Simulation summary

r²SCAN+U, scaled to measurement gives Mg7Al22O40 (Cm) a Mn²⁺ luminescence energy from r2SCAN+U of 2.37 eV.